HSE06 ΔSCF on r2SCAN+rVV10 geometries gives a C atom (in C3H9O4Si; bonded to 3 H and Si) of the adsorbed product of the step O-SiHMe(OEt)* + O3 → O-SiMe(OEt)(OOOH)* (earlier: SiHMe(OEt)2 binds at O-H and loses OEt as EtOH) on SiO₂(101) (α-cristobalite, single SiOH: 4.9 nm⁻²) (coverage 0.61 per nm²) (remark: not checked against measurements; the product may have lower forms) a core-level C 1s binding-energy shift (relative to C bonded to 3 H and Si in gaseous SiHMe(OEt)2) of 0.42 eV.

r2SCAN ΔSCF on r2SCAN+rVV10 geometries gives a C atom (bonded to 3 H and C) of intact adsorbed acetic acid on hydroxylated m-HfO₂(001) at a bridging OH coverage of 7.6 nm⁻² (coverage 0.95 per nm²) (remark: not checked against measurements; at best metastable, as a reacted form is lower) a chemical shift ΔEb of the carbon 1s binding energy relative to carbon bonded to 3 hydrogen atoms and to carbon in AcOH vapour of -0.40 eV, a C 1s chemical shift in the initial-state approximation, referenced to carbon bonded to 3 H and one C in the free AcOH molecule of 0.62 eV and a final-state contribution to the C 1s core-level shift relative to C bonded to 3 H and C in gas-phase AcOH of -1.02 eV.

PBEsol ΔSCF on r2SCAN+rVV10 geometries predicts that a C atom (in C2H6FSi; bonded to 3 H and Si) of reacted SiMe3F (split into C2H6FSi (on Mo) and CH3 (on Mo)) on bare Mo(110) slab (coverage 0.89 per nm²) (remark: not checked against measurements; other products may be lower) has a core-level C 1s binding-energy shift (relative to C bonded to 3 H and Si in gaseous SiMe3F, after adding the adsorbate-free surface's work function) of -1.11 eV.